[LDA] NbW2C2N in P3m1, +3% biaxial strain in the (0001) plane: theoretical electronic band gap = 0.00 eV
[GW (G0W0@PBE)] cubic antiperovskite Sr3NP: theoretical smallest direct gap = 1.064 eV
[PET-OMAD-S (machine-learned potential)] Sn3S2Se4 in P-3m1 (remark: doubtful: it includes the strain energy of another functional's geometry): heat of formation = -0.36 eV/atom
[PBE+D3(BJ)] 1T-SnSe2 in P-3m1, -2% uniaxial strain along [1-100]: average lateral strain = 0.647 %